## freestanding Hf$_{0.5}$Zr$_{0.5}$O$_2$ membrane with (110) faces and 8 cation layers, derived from the polar oIII polymorph (Pca2_1), spontaneous polarization along c, Hf/Zr/Hf/Zr plane sequence, top and bottom surfaces each with 3 NH$_3$ added per 37 Å²
one-shot HSE06 on r2SCAN+rVV10 orbitals and geometries results
remark: not checked against measurements; some molecules are loosely bound and turn easily; sensitive to the arrangement of H; the k-mesh can miss a band edge
electron affinity from the bulk CBM, averaged over both surfaces: 0.35 eV